{"formula": "SiC", "sg": "No. 216", "case": "N interstitial at the Si-core Lomer dislocation, Burgers vector 1/2⟨110⟩, line along ⟨110⟩, glide plane (001), core structure: 5/7 ring, one defect per 12.3 Å of line", "xc": "dielectric-dependent r2SCAN hybrid on r2SCAN geometries", "remark": "the same calculation in r2SCAN missed its lab check in Si; may be much too strong, as the cell's other dislocations add to the shear; the crystal between the cell's cores is strongly sheared", "segregation energy from the bulk (charge state +1) to the dislocation core (charge state 0), Fermi level at mid-gap, sign chosen so that positive means attraction [eV]": 4.13}